Computed values

ScInGaAlO6 (R3) by DFT-PBEsol => unit-cell parameter a 5.169 angstrom, lattice constant c 13.75 angstrom, theoretical density 5.520 g/cm³, ⟨d_NN⟩ 1.965 angstrom, shortest bond length from In to its first coordination sphere 2.083 angstrom, longest In–neighbour distance in the first coordination sphere 2.289 angstrom